Calculated properties

CsTiW₂O₈ in C2/m, no. 12; r2SCAN+U; energy of formation -2.47 eV/atom
Co(IO3)2 in P21; DFT (r2SCAN); energy of formation -0.52 eV/atom; vs observed: Co(IO3)2 (phase not stated): formation enthalpy -520.2 kJ/mol (298.15 K)